Crystal  Symmetry  Functional  Remark  Highest optical phonon frequency at Γ [cm⁻¹]
Ga₂AlBN₄  Cm  rVV10  without LO-TO splitting  1158